At the r2SCAN level, Pd₆AlSn₂ in P-62m shows an electrons per atom (filled shells, Sn 5p) of 2.6 and a band centre from the Fermi level (filled shells, Sn 5p) of -3.72 eV.

According to r2SCAN, Zr₄InGaC₂ in P-6m2 has an electrons per atom (filled shells, Ga 4s) of 1.3, a band centre from the Fermi level (filled shells, Ga 4s) of -5.62 eV, an electrons per atom (filled shells, Ga 4p) of 2.2, a band centre from the Fermi level (filled shells, Ga 4p) of -1.73 eV, an electrons per atom (filled shells, C 2p) of 3.3 and a band centre from the Fermi level (filled shells, C 2p) of -3.12 eV.

At the r2SCAN+rVV10 level, C16H16NO2Ru in P-1 shows an electrons per atom (filled shells, C 2p) of 2.8, a band centre from the valence band top (filled shells, C 2p) of -5.41 eV, an electrons per atom (filled shells, O 2p) of 4.5 and a band centre from the valence band top (filled shells, O 2p) of -6.12 eV.

At the r2SCAN level, Mg₅Rh₄Ir in P4/mmm shows an electrons per atom (filled shells, Rh 4d) of 8.8, a band centre from the Fermi level (filled shells, Rh 4d) of -1.72 eV, an electrons per atom (filled shells, Ir 5d) of 8.6 and a band centre from the Fermi level (filled shells, Ir 5d) of -1.93 eV.

At the r2SCAN level, CsHgF₂ in P2₁/c shows an electrons per atom (filled shells, Cs 5p) of 6.0, a band centre from the valence band top (filled shells, Cs 5p) of -6.76 eV, an electrons per atom (filled shells, Hg 5d) of 9.9, a band centre from the valence band top (filled shells, Hg 5d) of -5.24 eV, an electrons per atom (filled shells, F 2p) of 5.8 and a band centre from the valence band top (filled shells, F 2p) of -2.50 eV.

At the r2SCAN level, CeSc₃Ru₃ in R3m shows an electrons per atom (filled shells, Ce 5d) of 2.9, a band centre from the Fermi level (filled shells, Ce 5d) of -2.77 eV, an electrons per atom (filled shells, Ce 4f) of 1.1, a band centre from the Fermi level (filled shells, Ce 4f) of -1.65 eV, an electrons per atom (filled shells, Sc 3d) of 1.7 and a band centre from the Fermi level (filled shells, Sc 3d) of -2.03 eV.

According to r2SCAN, Ni2Pt6Al in P42/mnm has an electrons per atom (filled shells, Ni 3d) of 8.7, a band centre from the Fermi level (filled shells, Ni 3d) of -1.96 eV, an electrons per atom (filled shells, Pt 5d) of 9.0, a band centre from the Fermi level (filled shells, Pt 5d) of -3.56 eV, an electrons per atom (filled shells, Al 3p) of 2.3 and a band centre from the Fermi level (filled shells, Al 3p) of -4.94 eV.

According to r2SCAN, Ba₂Zn₄In₃Al in P-4m2 has an electrons per atom (filled shells, In 5p) of 3.1, a band centre from the Fermi level (filled shells, In 5p) of -2.09 eV, an electrons per atom (filled shells, Al 3p) of 2.7 and a band centre from the Fermi level (filled shells, Al 3p) of -2.35 eV.